Simulation summary

amorphous SiO2 with 4.1 OH per 100 Å² of surface, reaction [C2H5O]* + MoCl5 → Cl* + [C2H5O]MoCl4 at a full inhibitor layer of ethanol (bound by EtOH + OH* → C2H5O* + H2O; 3.4 per nm²), 1.45 nm² cell, gas at 10 Pa
functional: transition-state theory on r2SCAN+rVV10
remark: not checked against measurements; one patch of a glass that a learned potential made; the slab has a lower form; with estimated vibrations
activation energy for reaction out of the adsorbed state from the Arrhenius equation at 400 °C: 1.02 eV
log10 of the pre-exponential factor for the reaction from the adsorbed state in s⁻¹ at 400 °C: 11.1
log10[k(400 °C)/s⁻¹] for the adsorbed precursor state reacting: 3.5
log10 of the backward rate constant (s⁻¹) at 400 °C: 3.9
log10 of the fraction of impinging molecules that react at 400 °C: -9.4